Simulation summary

We ran r2SCAN+rVV10 on a free-standing (110) film of 5 cation layers cut from monoclinic (P21/c) HfO2 (bare) (remark: not checked against measurements) and found that its surface stress f_xx (x along the 5.25 Å cell edge, tensile > 0) is -0.43 N/m, its surface stress perpendicular to the 5.25 Å cell edge (tensile positive) is 4.36 N/m and its magnitude of the surface stress f_xy (x along the 5.25 Å cell edge) is 0.08 N/m. We ran r2SCAN+rVV10 on a polar o-phase (Pca21) Hf0.5Zr0.5O2 (011) film with 12 layers of metal ions and vacuum on both sides (polar axis c, Hf and Zr in alternate planes, with 3 H2O taken up on each face and 1 × (H⁺ taken off on the positive face and H⁺ added on the negative face) per 37 Å² cell) (remark: not checked against measurements) and found that its surface stress f_xx (x along the 5.25 Å cell edge, tensile > 0) is -0.34 N/m, its surface stress perpendicular to the 5.25 Å cell edge (tensile positive) is 1.04 N/m and its magnitude of the surface stress f_xy (x along the 5.25 Å cell edge) is 0.06 N/m.